Crystal	Symmetry	Functional	low-frequency dielectric constant
CsWO2F3	Ima2	r²SCAN	7.6
LiInO2	I41/amd	GGA-PBE	26.4